formula, space group, system, method, remark, result
Nb4CN3, "P-3m1, #164", "(11-20) biaxial strain, ε = -2.4%", r2SCAN, -, density of states within about 0.2 eV of the Fermi level 0.272 states/eV per atom
LuInAl2As4, "P4/mmm, #123", at the lattice parameters of ScInAl2As4, r2SCAN, -, density of states within about 0.2 eV of the Fermi level 0.271 states/eV per atom
WO2Te, P4/mmm, -, r2SCAN, -, density of states within about 0.2 eV of the Fermi level 0.125 states/eV per atom
hcp Y, "P63/mmc, #194", pressure: 2 GPa, WC, -, density of states within about 0.2 eV of the Fermi level 1.951 states/eV per atom; mean Fermi velocity 2.581 10⁵ m/s
Fe2Pt3, R-3m, -1% biaxial strain in the (0001) plane, optB88-vdW, -, density of states within about 0.2 eV of the Fermi level 1.146 states/eV per atom; spin polarisation near the Fermi level -31.96 %; largest spin moment on one atom 2.784 μB
WReS3Se, "P3m1, #156", at the lattice parameters of TiReS3Se, PBE+D3(BJ), -, density of states within about 0.2 eV of the Fermi level 0.455 states/eV per atom
HfSnS2Te2, -, "two-dimensional (2D) nanosheet, uniaxial strain of +3% in the sheet plane, transverse to the shortest primitive vector", PBEsol, -, "density of states within about 0.2 eV of the Fermi level 0.259 states/eV per atom; uniaxial stress, positive in tension 1.217 N/m"
Nb3Sb, Pm-3n, -1.6% uniaxial strain along [001], PBE, doubtful, density of states within about 0.2 eV of the Fermi level 0.487 states/eV per atom
HfSi2CGe2, "P3m1, #156", -, r2SCAN, -, density of states within about 0.2 eV of the Fermi level 0.096 states/eV per atom
Pb3HgVP4, "P-43m, #215", -, RPBE, doubtful, density of states within about 0.2 eV of the Fermi level 0.457 states/eV per atom
TaMo7, "C2/m, #12", pressure: 4 GPa, LDA, -, density of states within about 0.2 eV of the Fermi level 0.550 states/eV per atom
PbGe2C, R3m, -, AM05, -, density of states within about 0.2 eV of the Fermi level 0.115 states/eV per atom
Al2TeI2, -, two-dimensional (2D) nanosheet, PW91, -, density of states within about 0.2 eV of the Fermi level 0.321 states/eV per atom
InBPAs, "P3m1, #156", -, PBE, -, density of states within about 0.2 eV of the Fermi level 0.066 states/eV per atom
Ag2NiSn, "Pm, #6", -, PBE, -, density of states within about 0.2 eV of the Fermi level 0.400 states/eV per atom
AgCu2Al, "F-43m, #216", pressure: 3 GPa, PBEsol, -, density of states within about 0.2 eV of the Fermi level 0.260 states/eV per atom; mean Fermi velocity 12.56 10⁵ m/s